Within PBEsol, a Ca_Sn center in copper zinc tin sulphide (Cu2ZnSnS4) [I-42m] (1-in-4 replacement) (remark: doubtful) is found to have a computed widest band gap in the vicinity of the Fermi level of 0.218 eV. ordered Sn0.5Si0.5O2 [Cmmm] was studied in PBEsol+SOC, where its computed widest band gap in the vicinity of the Fermi level equals 2.305 eV and its computed highest occupied to lowest unoccupied eigenvalue gap equals 2.305 eV. Within AM05, a neutral v_Br center (site 2 of 2) in Rb4AuBr3 [Cmmm] (calculated in a cell of 32 atoms) is found to have a computed widest band gap in the vicinity of the Fermi level of 2.878 eV and a computed highest occupied to lowest unoccupied eigenvalue gap of 0.223 eV. Within HSE06, a neutral H interstitial in MgMnBi2S4Cl2 [C2/m] (30-atom cell) (remark: not the ground state) is found to have a computed widest band gap in the vicinity of the Fermi level of 1.919 eV, a computed highest occupied to lowest unoccupied eigenvalue gap of 1.919 eV, a net magnetic moment of the simulation cell (spin only) of 14 μB and a max. atomic spin moment ms of 4.544 μB. A Si_Ge center in ZnInGeN3 [P2_1] (1-in-6 replacement) was studied in HSE06, where its computed widest band gap in the vicinity of the Fermi level equals 2.293 eV and its computed highest occupied to lowest unoccupied eigenvalue gap equals 2.293 eV. ZrGe2O6 [C2/c] was studied in HSE06, where its computed widest band gap in the vicinity of the Fermi level equals 6.092 eV and its computed highest occupied to lowest unoccupied eigenvalue gap equals 6.092 eV. ZrNbO4 [C2/m] was studied in HSEsol+SOC, where its computed widest band gap in the vicinity of the Fermi level equals 2.807 eV. Within rVV10, Rb substituting for Sr in SrH4N2 [Fddd] (1 in 4) is found to have a computed widest band gap in the vicinity of the Fermi level of 1.974 eV and a computed highest occupied to lowest unoccupied eigenvalue gap of 0.000 eV. Within HSE06, Zn substituting for Al in Al2CS [P-4m2] (1 in 16) (remark: doubtful: the k-mesh, or the interpolation on it, may be too coarse) is found to have a computed widest band gap in the vicinity of the Fermi level of 1.149 eV. An O_H center in cubic potassium hexahydridosilicate (1-in-24 replacement) was studied in DD-RSH-CAM, where its computed widest band gap in the vicinity of the Fermi level equals 3.002 eV, its computed highest occupied to lowest unoccupied eigenvalue gap equals 1.328 eV, its net magnetic moment of the simulation cell (spin only) equals 1 μB and its max. atomic spin moment ms equals 0.129 μB. A Br_Se center (site 2 of 2) in ordered ZnS0.25Se0.25Te0.5 [R3m] (1-in-6 replacement) was studied in HSE06 (remark: doubtful), where its computed widest band gap in the vicinity of the Fermi level equals 0.978 eV. Within HSE06, ordered Mg0.25Cd0.75Se0.5Te0.5 [P3m1] is found to have a computed widest band gap in the vicinity of the Fermi level of 1.151 eV and a computed highest occupied to lowest unoccupied eigenvalue gap of 1.151 eV. Within PBEsol, a neutral v_N center (next to 1 Al, 3 In and 2 Sc) in ScInAlN3 [P2/m] (calculated in a cell of 48 atoms) is found to have a computed widest band gap in the vicinity of the Fermi level of 1.335 eV and a computed highest occupied to lowest unoccupied eigenvalue gap of 0.000 eV. Within HSE06, a neutral v_O center (next to 1 Mn and 1 Nb) in barium manganese niobate (Ba3MnNb2O9) [P-3m1] (calculated in a cell of 30 atoms) (remark: doubtful) is found to have a computed widest band gap in the vicinity of the Fermi level of 0.738 eV. Within DD-PBE0, a neutral Fe_i center in silicon(IV) oxide (SiO2) [P1] (calculated in a cell of 48 atoms) (remark: doubtful) is found to have a computed widest band gap in the vicinity of the Fermi level of 4.636 eV. Experimentally, undoped SiO2 (phase not stated) has a band gap of 8.95 eV. Within HSE06, a Zn_Na center (site 2 of 2) in KNa2BiBr6 [R3] (1-in-6 replacement) is found to have a computed widest band gap in the vicinity of the Fermi level of 2.399 eV, a computed highest occupied to lowest unoccupied eigenvalue gap of 1.019 eV, a net magnetic moment of the simulation cell (spin only) of 1 μB and a max. atomic spin moment ms of 0.430 μB. A neutral v_Te center (next to 2 Cd and 2 Mg) in ordered Mg0.4Cd0.6Se0.4Te0.6 [Imm2] (calculated in a cell of 30 atoms) was studied in HSE06, where its computed widest band gap in the vicinity of the Fermi level equals 1.862 eV and its computed highest occupied to lowest unoccupied eigenvalue gap equals 1.862 eV. Within HSE06, Cs4Tl2Rh2BrCl11 [Pm] (close pair) is found to have a computed widest band gap in the vicinity of the Fermi level of 2.844 eV, a computed highest occupied to lowest unoccupied eigenvalue gap of 2.844 eV and a pair interaction energy E_int (negative values indicate attraction) of -0.005 eV. A P_O center (next to 1 Al) in C3A (Ca3Al2O6) [I4/mmm] (1-in-30 replacement) was studied in HSE06 (remark: doubtful: the run may have ended in a false, metastable or unconverged electronic or spin state), where its computed widest band gap in the vicinity of the Fermi level equals 3.110 eV and its computed highest occupied to lowest unoccupied eigenvalue gap equals 0.000 eV. Within CAM-B3LYP, a neutral Ag_Cu center in Sr2AgCuAs2 [P-6m2] (calculated in a cell of 24 atoms) is found to have a computed widest band gap in the vicinity of the Fermi level of 3.049 eV and a computed highest occupied to lowest unoccupied eigenvalue gap of 3.049 eV. A Re_Si center (4-fold site) in benitoite-type BaSi4O9 (1-in-8 replacement) was studied in HSE06, where its computed widest band gap in the vicinity of the Fermi level equals 2.543 eV, its computed highest occupied to lowest unoccupied eigenvalue gap equals 2.543 eV, its net magnetic moment of the simulation cell (spin only) equals 1 μB and its max. atomic spin moment ms equals 0.517 μB. Cu substituting for Ag in AgSe2O5 [P-1] (1 in 4) was studied in HISS (remark: doubtful), where its computed widest band gap in the vicinity of the Fermi level equals 2.292 eV. ordered Hg0.375Zn0.625Te [Cm] was studied in LDA, where its computed widest band gap in the vicinity of the Fermi level equals 0.228 eV and its computed highest occupied to lowest unoccupied eigenvalue gap equals 0.228 eV. Within HSE06, zinc-blende cadmium(II) telluride [F-43m] is found to have a computed widest band gap in the vicinity of the Fermi level of 1.575 eV and a computed highest occupied to lowest unoccupied eigenvalue gap of 1.575 eV. In experiments on CdTe (F-43m), the band gap is 1.45 eV (bulk). Within DD-r²SCANH, nickel(II) perrhenate (NiRe2O8) [P-3m1] is found to have a computed widest band gap in the vicinity of the Fermi level of 5.960 eV, a computed highest occupied to lowest unoccupied eigenvalue gap of 5.960 eV and a max. atomic spin moment ms of 1.794 μB. alpha-beryllium dibromide was studied in r²SCAN+D3(BJ), where its computed widest band gap in the vicinity of the Fermi level equals 5.947 eV and its computed highest occupied to lowest unoccupied eigenvalue gap equals 5.947 eV. Within rev-vdW-DF2, Se2S [P1] is found to have a computed widest band gap in the vicinity of the Fermi level of 0.941 eV and a computed highest occupied to lowest unoccupied eigenvalue gap of 0.941 eV. Tl2TeCl2Br4 [C2/m] was studied in PBEsol, where its computed widest band gap in the vicinity of the Fermi level equals 2.021 eV and its computed highest occupied to lowest unoccupied eigenvalue gap equals 2.021 eV. Within HSEsol, a two-dimensional (2D) nanosheet of InAlSe3 is found to have a computed widest band gap in the vicinity of the Fermi level of 1.794 eV and a computed highest occupied to lowest unoccupied eigenvalue gap of 1.794 eV. La4NS3Cl3 [P63mc] was studied in DD-PBE0, where its computed widest band gap in the vicinity of the Fermi level equals 4.381 eV and its computed highest occupied to lowest unoccupied eigenvalue gap equals 4.381 eV. A Zn_Ca center in CaY2SnO6 [R3] (1-in-4 replacement) was studied in HISS, where its computed widest band gap in the vicinity of the Fermi level equals 6.189 eV and its computed highest occupied to lowest unoccupied eigenvalue gap equals 6.189 eV. Within HSE06, Pb substituting for Al (site 3 of 3) in Al4CO4 [Cmc21] (6.25% Pb) is found to have a computed widest band gap in the vicinity of the Fermi level of 1.763 eV, a computed highest occupied to lowest unoccupied eigenvalue gap of 1.557 eV, a net magnetic moment of the simulation cell (spin only) of 1 μB and a max. atomic spin moment ms of 0.320 μB.